Computed values

Task: estimate the RPBE//r2SCAN+rVV10 result for the reaction O-SiMe3* + Zr(NMe2)4 → O-Zr(NMe2)3* + SiMe3(NMe2) (inhibitor's displacement; following O-H* + SiMe3(NMe2) → O-SiMe3* + HNMe2; the grafted Si is bonded to one O of the surface) on α-cristobalite SiO2(101) with single silanols (one OH per surface Si) at 4.9 per nm² (1.63 nm² surface cell) (remark: not checked against measurements).
Answer: adsorption energy before reaction (negative if bound) 0.51 eV and reaction energy (from the separated reactants to the separated products, at the best site found) -0.11 eV